According to transition-state theory on r²SCAN+rVV10, an individual copper atom adsorbed on the (0001) surface of ruthenium under an equibiaxial compressive strain of 1.5% (remark: not checked against measurements; the program warned about an electronic state) has a jump rate per path along the easiest diffusion direction at 25 °C of 2.3e+10 s⁻¹ and a jump rate per path along the easiest diffusion direction at 100 °C of 5.5e+10 s⁻¹.
According to DFT (r2SCAN), an O atom (bonded to 4 Zn; 3.51 Å from the defect) at an O vacancy (charge 0; the missing O was bonded to 4 Zn; nearest metals Zn at 1.7 Å, Zn at 1.9 Å, Zn at 2.1 Å, Zn at 2.8 Å and Zn at 2.9 Å) in amorphous ternary oxide containing indium and zinc in a mole ratio of 1 to 5 (remark: such values missed their lab check; a learned potential made the glass; it may ionize in a larger cell; the sign means little, as η is near 1) has a NQCC C_Q for ¹⁷O of 2.23 MHz and an EFG asymmetry parameter η of 0.96.
According to HISS, a S_O center in monoclinic hafnia (P2₁/c, no. 14) (oxygen site having 3 hafnium neighbours, mean distance 2.08 Å, excess of spin-up over spin-down worth 0 μB at charge +2 and 1 μB at charge +1) (remark: it has rearranged away from the named sites; a lower electronic state was found; one charge is never the lowest (negative U); the carrier changes its orbital on the way; the host also self-traps holes; such barriers missed their lab check, and real ones can be far lower) has a classical barrier for hole capture at charge state +1 (configuration-coordinate diagram) of 0.03 eV and a non-radiative hole-capture barrier by Marcus theory, starting from charge state +1 of 0.03 eV.
At the ωB97M-V//r²SCAN+rVV10 level, the reaction Hf* + 4 F* + 2 CF3COOH(g) → Hf vacancy + HfF2(CF3COO)2(g) + 2 HF(g) at a top Hf atom (originally bonded to 6 F) on HfF₄(100) facet (cell area 1.52 nm²) (remark: r2SCAN+rVV10 missed its lab check on which materials etch) shows a net reaction energy per atom removed of 3.99 eV.